1. Fe3Ni5 intermetallic [R3m], (11-20) surface, film thickness 6.2 Å: N12 net magnetization 1.37 μ_B/atom